DFT results

[r2SCAN] tetragonal AgHg2AlSe4 (I-42m), (101) slab (remark: perhaps lowered by a distortion): γ_surf = 0.23 J/m^2
[r2SCAN] hexagonal MnPtAl (P6_3/mmc): ΔEf = -0.83 eV/atom
[r2SCAN+U+rVV10] rhombohedral Y3VO6 (R-3) (remark: the magnetic order is undecided): magnetization M = 0.00 μ_B/atom
[r2SCAN] monoclinic SrLaZnRuO6 (Pc): ΔEf = -2.40 eV/atom
[perturbation theory for the dielectric response (r2SCAN)] 2H-gallium(II) sulfide: ε∞ (polaron model input) = 5.86
[r2SCANh] monoclinic Tb2MgTiO6 (P2_1/c): V/N = 11.3 A^3/atom
[r2SCAN+U] tetragonal CuCdF4 (I4/mcm): B0 = 104 GPa
[r2SCAN] Zr6RhBi2 (P-62m), (11-20) surface: γ_surf = 1.41 J/m^2
[r2SCAN] tetragonal TiIn3 (I4/mmm): magnetization M = 0.00 μ_B/atom
[DD-RSH-CAM with spin-orbit coupling] kesterite copper magnesium tin selenide: calculated difference between the lowest direct and fundamental band gaps (E_dir − Eg) in DD-RSH-CAM = 0.00 eV
[r2SCAN] monoclinic tin(II) phosphate (Sn3(PO4)2) (P2_1/c): ΔEf = -1.99 eV/atom
[r2SCAN] tetragonal Sr2Ca2P2O (I4/mmm): B0 = 61 GPa